| crystal | symmetry | case | theory | density of states within about 0.4 eV of the Fermi level [states/eV per atom] |
|---|---|---|---|---|
| monoclinic La₂AuSi₂ | C2/m | - | PBEsol | 0.657 |
| tetragonal Sc₅P₄O | I4 | scandium-site tantalum (Ta_Sc) (13-fold site), with 20% tantalum | SOGGA | 0.456 |